quartz-type boron arsenate by r2SCAN meta-GGA => E_form -1.8 eV atom⁻¹
tetragonal Cu1 In1 S4 Si1 (space group I4̄) by r2SCAN meta-GGA => max. EO coefficient rij 5.94 pm/V, max. electro-optic FOM (n³r) 92.0 pm/V, max. EO figure of merit n³r/εr (εr parallel to the field) 10.3 pm/V